DFT results

CsCl-type CoSi in Pm$\bar{3}$m, #221 | DFT-LDA | DOS within ~0.4 eV of E$_{F}$: 0.823 states/eV per atom | DOS spin polarization near E$_{F}$: -12.56 % | largest local magnetic moment (spin contribution): 0.259 Bohr magnetons
In$_{4}$LaRh$_{3}$ in Im$\bar{3}$m, #229 | r²SCAN | DOS within ~0.4 eV of E$_{F}$: 1.086 states/eV per atom
Y3GaN in Pm-3m, neutral Ga vacancy, 40-atom cell | HSE | DOS within ~0.4 eV of E$_{F}$: 0.517 states/eV per atom
MgLa2FeO6 in R-3, neutral O vacancy, 40-atom cell | r²SCAN | DOS within ~0.4 eV of E$_{F}$: 0.081 states/eV per atom | DOS spin polarization near E$_{F}$: 76.15 % | total magnetic moment per cell: 18 Bohr magnetons | largest local magnetic moment (spin contribution): 3.998 Bohr magnetons
Ca$_{2}$FeGe$_{3}$Ir$_{4}$ in P$\bar{4}$m2, #115, $\mathrm{Ge_{i}}^{0}$, simulation box of 30 atoms | optPBE-vdW (remark: not the ground state) | DOS within ~0.4 eV of E$_{F}$: 0.517 states/eV per atom | DOS spin polarization near E$_{F}$: -15.93 % | total magnetic moment per cell: 6.874 Bohr magnetons | largest local magnetic moment (spin contribution): 2.635 Bohr magnetons
CLaMo$_{2}$Si$_{2}$ in P4/mmm, #123, $\mathrm{Ge_{Si}}$, 1/8 substitution | HSEsol | DOS within ~0.4 eV of E$_{F}$: 0.340 states/eV per atom
Co$_{3}$Ru$_{7}$ in P$\bar{6}$m2, #187 | vdW-DF2 | DOS within ~0.4 eV of E$_{F}$: 1.102 states/eV per atom | DOS spin polarization near E$_{F}$: -5.17 % | largest local magnetic moment (spin contribution): 1.075 Bohr magnetons
BiSi$_{2}$Ti$_{5}$ in Fmmm, #69 | HSE12s | DOS within ~0.4 eV of E$_{F}$: 0.730 states/eV per atom
Ru$_{5}$Si$_{3}$ in Pbam, #55, $\mathrm{Co_{Ru}}$ (next to 7 Ru and 6 Si), 1/20 substitution | r²SCAN | DOS within ~0.4 eV of E$_{F}$: 0.690 states/eV per atom
Cr$_{3}$MoV$_{4}$ in Pmmm, #47, $\mathrm{Mn_{Cr}}$ (14-fold site), 1/12 substitution | r²SCAN | DOS within ~0.4 eV of E$_{F}$: 0.905 states/eV per atom
C15 Co$_{2}$Zr in Fd$\bar{3}$m, #227, $\mathrm{W_{Zr}}$, 1/8 substitution | MS-B86bl | DOS within ~0.4 eV of E$_{F}$: 1.266 states/eV per atom
Co$_{7}$Fe$_{5}$Pt$_{2}$ in C2/m, #12 | HSE | DOS within ~0.4 eV of E$_{F}$: 0.339 states/eV per atom | DOS spin polarization near E$_{F}$: -34.01 % | largest local magnetic moment (spin contribution): 3.329 Bohr magnetons